DFT results

Q: What does r²SCAN+rVV10 give for tetragonal SrTiO$_{3}$(001) with SrO termination, initially bare, after uptake of 7.4 HF/nm² (in-plane supercell area: 1.21 nm2) (remark: a rebuilt layer, which a real surface needn't reach; from a provisional projection)?
A: The mean ICOHP of the intact back bonds to Sr, Ti before the modification (surface O bonded to 1 H of the added atoms) is -2.00 eV and the mean ICOHP of the intact back bonds to Sr, Ti after the modification (surface O bonded to 1 H of the added atoms) is -1.40 eV.

Q: What does PBEsol give for the loosely packed step along the [11$\bar{2}$] direction on the (111) facet of Pt (Fm$\bar{3}$m, #225) (vicinal model: unreconstructed (465), single-height steps, terrace width = 13.8 Å)?
A: The relaxation-induced lowering of the step energy E$_{step}$ per repeat unit along the edge is 515 meV, the additional missing neighbours per period along the step compared with the terraces (within 3.32 Å) is 4, the repeat distance along the step is 4.80 Å and the step height is 2.26 Å.

Q: What does HSE06 give for P21/c monoclinic ZrO$_{2}$ with cation-site Y (6.25%) and anion-site Cl (3.12%) (unstressed, disorder represented by a single Zr$_{30}$Y$_{2}$O$_{62}$Cl$_{2}$ quasirandom cell) (remark: not checked against measurements)?
A: The average high-frequency dielectric constant ε$_{∞}$ is 4.53.

Task: estimate the RPBE result for Ge diffusion along the Σ11 (113)[1-10] symmetric tilt grain boundary in fcc Cu (remark: the same calculation in r2SCAN missed its lab check).
Answer: ΔE$_{sub}$ of Ge relative to the most stable Ge state there 0.00 eV and relative energy of the substitutional Ge–vacancy pair on Cu sites, referenced to the most stable Ge state there 0.69 eV